Crystal & System & Theory & Remark & Hf 4f7/2 binding energy (referenced to the vacuum level of the adsorbate-free surface, calibrated to one measured line) [eV] \\
\hline
bare monoclinic HfO2(001) & surface Hf atom (bonded to 5 O, and to S of the adsorbate; 0.8 Å below the adsorbate-free surface's top heavy atom) beside intact adsorbed EtSH, coverage 0.95 per nm² & PBEsol ΔSCF on r²SCAN+rVV10 geometries & its lab check passed, but had no case like this; the surface is metastable, as it has a lower form; its calibration, in a metal, may not carry over; at best metastable, as a reacted form is lower; less sure for a transition metal in a compound & 21.70 \\